DFT results

Task: estimate the r2SCAN result for Mg2Co5ZnB2 [P4/mbm, no. 127].
Answer: closest Co–B contact distance 2.01 Å, closest Co–Zn contact distance 2.47 Å and closest Mg–B contact distance 2.50 Å

Q: What does r2SCAN give for V4Si2CN [P-3m1, no. 164]?
A: The unscreened intraband plasma energy is 3.97 eV, the minimum Drude plasma frequency over polarization directions is 2.63 eV, the lowest plasmon energy is 18.73 eV, the localized surface plasmon resonance quality factor −ε1/ε2 at 633 nm is 0.09, the percentage of solar radiation absorbed by an opaque slab is 41 % and the luminous transmittance of a 10 nm thick film is 27 %.

Q: What does r2SCAN give for ScPd2In7 [I4/mmm, no. 139]?
A: The computed energy band gap is 0.00 eV.

Q: What does r2SCAN+rVV10 give for SnTe [Pnma, no. 62]?
A: The density-of-states mass md* for holes is 0.49 m_0, the VB effective density of states at room temperature is 8.7e+18 cm^-3 and the valence-band separation Ev1 − Ev2 is 0.26 eV.